formula  symmetry  case  theory  result
Sn3Se4  R-3m  sheet, 2 layers  r²SCAN+rVV10  mean distance to the nearest neighbour 2.800 Å; height between the outermost atoms 23.36 Å; mean spacing of the layers 13.16 Å
Mo1 W5(1 1 0) surface  P4/mmm  4.5 Å film  r2SCAN meta-GGA  mean distance to the nearest neighbour 2.585 Å; distance between the film's outermost nuclei 2.103 Å; shortest distance between two atoms 2.583 Å